Computed values

| Compound | Space group | Case | experiment | Theory | Remark | E_vac − E_CBM [eV] |
|---|---|---|---|---|---|---|
| Lu2Si2O7(110) | C2/m | t_film = 15.8 Å | - | DFT-r2SCAN | - | 2.14 |
| HInO2(100) | Pmn21 | t_film = 6.6 Å | - | AM05 | - | 4.88 |
| ordered Sn0.25Ge0.75(11-20) | R3m | 6.3 Å film with H-terminated surfaces | - | PBE+D3 | - | 3.63 |
| Bi3SbSe3Te3 | - | sheet | - | DFT-HSE06 | doubtful | 4.77 |
| SiO2(110) | I-4 | t_film = 6.3 Å | SiO2 (phase not stated): electron affinity = 0.9 eV | DFT-PBE | - | 4.65 |
| BaCdSbF(100) | P4/nmm | t_film = 9.3 Å | - | r2SCAN+D3(BJ) | - | 2.25 |
| Ga2AlP2Sb(11-20) | P3m1 | t_film = 8.1 Å | - | PW91 | - | 3.93 |
| cubic ZnTe(110) | - | t_film = 8.7 Å | ZnTe (F-43m): electron affinity = 3.5 eV (300 K) | DFT-HSE06 | - | 3.17 |